DFT results

Task: estimate the HSE06+BSE result for a 2D slab of SbSeCl (space group R-3m) (2 monolayers).
Answer: lowest direct exciton binding energy 0.391 eV and excitation energy of the lowest-lying bright excitonic state 1.960 eV

Task: estimate the DFT-HSE06 result for a neutral Cu interstitial in SrMgCu2 (space group P63/mmc) (32-atom cell).
Answer: D(E) averaged from about 0.4 eV below to about 0.4 eV above E_F 0.400 states/eV per atom

Q: What does DFT-HSE06 give for a neutral platinum vacancy defect (VPt) in Pt2CuZn (space group P4/mmm) (32-atom supercell, referenced to the pure elements) (remark: doubtful: it includes the strain energy of another functional's geometry)?
A: The E_f is 1.79 eV.

Task: estimate the DFT-PBEsol result for a neutral sulfur interstitial (S_i) in CaGaAlS4 (space group Cmcm) (56-site supercell).
Answer: calculated largest eigenvalue gap in the neighborhood of the Fermi level 1.723 eV and calculated gap between the highest occupied and lowest unoccupied levels 1.723 eV